First-principles data

formula & system & theory & remark & adsorption energy before reaction (negative if bound) [eV] & reaction energy (from the separated reactants to the product, at the best site found) [eV] \\
\hline
(2×1)-reconstructed Si(100) carrying one H on every dimer atom & etch step (*Ge)2(*GeH)SiH + HCl(g) → (*Ge)(*GeH)SiHCl + *GeH (HCl breaking the Si-Ge back bond; Ge in place of three of the site's Si neighbours), surface unit cell of 1.18 nm² & HSE06-D3(BJ)//r2SCAN+rVV10 & not checked against measurements & -0.22 & -0.09 \\